First-principles data

Formula, System, Functional, Remark, Peak total electron-impact ionization cross section [Å²], Electron energy at the peak of the ionization cross section [eV]
gaseous GaCl3(NH3), name: amminetrichlorogallium, binary-encounter-Bethe (BEB) theory on Hartree-Fock orbitals with an ωB97M-V threshold, not checked against measurements, 14.6, 74
gaseous Ta(NEt)H3, name: (ethylimido)trihydridotantalum, binary-encounter-Bethe (BEB) theory on Hartree-Fock orbitals with an ωB97M-V threshold, not checked against measurements; Hartree-Fock's electronic state may differ from DFT's, 13.5, 70